Simulation summary

Formula & Symmetry & System & Functional & E_vac − E_VBM [eV] \\
\hline
ordered Sn0.25Ge0.75 & R3m & (11-20) surface plane, 6.3 Å film, hydrogen-capped & PBE & 4.6 \\
m-HfO2 & - & (010) surface plane, 7.7 Å film & HSE06@PBE & 4.9 \\